Calculated properties

When Ge1 Mn6 Zn1 (space group No. 187) is calculated with GGA-PBEsol, the total magnetic moment per atom is 0.8 μB/atom.
We ran GGA-PBEsol on Mn1 Pt1 Ti1 Zn1 (space group No. 119) and found that its total magnetic moment per atom is 0.0 μB/atom.
We ran GGA-PBEsol on H6 Na1 Pr1 Ru1 (space group No. 216) and found that its total magnetic moment per atom is 0.2 μB/atom.
We ran PBEsol+D3(BJ)-ATM on In1 Pu1 (space group No. 123) and found that its total magnetic moment per atom is 2.8 μB/atom.
We ran HSE on Cl1 Cu1 La1 O7 Sb2 (space group No. 123) (at p = 12 GPa) and found that its total magnetic moment per atom is 0.1 μB/atom.
We ran GGA-PBEsol on Al2 Fe5 Ga1 (space group No. 123) and found that its total magnetic moment per atom is 0.6 μB/atom.
When Ag2 Fe1 S4 Si1 (space group No. 7) (up-up-down-down spin configuration) is calculated with r²SCAN, the total magnetic moment per atom is 0.0 μB/atom.
When Al1 Co6 Ga1 (space group No. 123) (biaxially strained by +1.5% in the (110) plane, cell otherwise fixed) is calculated with r²SCAN, the total magnetic moment per atom is 1.2 μB/atom.
When Na2NiCl5 (space group I4mm) is calculated with GGA-PBEsol (remark: doubtful: it relaxed to a cell whose proportions differ from the given one's by over 8%), the total magnetic moment per atom is 0.1 μB/atom.
When Co4 Ni1 Pd1 (space group No. 156) is calculated with DFT-LDA, the total magnetic moment per atom is 1.2 μB/atom.
We ran GGA-PBEsol on Sr3FeNb2O9 (space group P-3m1) and found that its total magnetic moment per atom is 0.3 μB/atom.
We ran HSE on Ruddlesden–Popper Sr3V2O7 (space group No. 139) (at p = 4.5 GPa) and found that its total magnetic moment per atom is 0.2 μB/atom.